Computed values

crystal, case, method, result
gaseous HfF4(C2H4), -, PBE0-D3(BJ), shortest Hf-F distance (centre to ligand) 1.887 Å; longest Hf-F distance (centre to ligand) 1.900 Å; Hf-C distance (centre to ligand) 3.002 Å; intrinsic atomic orbital charge on the central Hf 1.94 e; Bader charge on the central Hf 2.80 e
gaseous HfF4(SMe2)⁻, "doublet, in loosely held pieces, anion of: (dimethyl sulfide)tetrafluorohafnium", ωB97X-D3(BJ), shortest Hf-F distance 1.946 Å; Hf-S distance 2.520 Å
gaseous HfF4(AsH3)⁺, "doublet, in loosely held pieces, cation of: (arsine)tetrafluorohafnium", ωB97X-D3(BJ), shortest Hf-F distance 1.885 Å; Hf-As distance 4.435 Å